Simulation summary

tetragonal BaCaIn₂Al₂Te₈ [No. 89], (001)-plane biaxial strain: -1% by PET-MAD-S 1.6 (machine-learned potential) → average volume per atom 35.2 Å³ per atom
Mg2CdZnTe4 [Pmm2] by WC → m_h* (harmonic average over directions) 0.290 m₀, energy relative to the composition-weighted average of Cd₃ZnTe₄ and Mg₃ZnTe₄ in their Pmm2 forms 0.669 meV/atom